DFT results

amorphous Al2O3 with 7.2 F per nm², surface Al atom (bonded to 2 F and 2 O; 1.0 Å below the surface's top heavy atom)
functional: PBEsol ΔSCF on r2SCAN+rVV10 geometries
remark: its lab check passed, but had no case like this; one small patch, and a learned potential made the glass; the surface is metastable, as it has a lower form; its calibration, in a metal, may not carry over
Al 2p3/2 core-electron binding energy (CEBE) relative to vacuum after calibration to a single measured line: 80.93 eV